When the reaction GaEt3 → GaEt2* + Et* (dissociative adsorption) on bare Si(100) surface, p(2×2) buckled-dimer reconstruction (in-plane supercell area of 1.18 nm²) is calculated with r²SCAN+rVV10, the length of the new Ga-Si bond in the product is 2.40 Å and the length of the new C-Si bond in the product is 1.91 Å.